First-principles data

revPBE0 run on Rb2NaKH4 in Cmmm finished: frequency of the lowest Γ-point optical mode (negative values denote imaginary frequencies) = -97.36 1/cm
BEEF-vdW run on monoclinic Y4PAsBi2 in No. 10, in the unit cell of Sc4PAsBi2 finished: density of states within about 0.2 eV of the Fermi energy = 0.237 states/eV per atom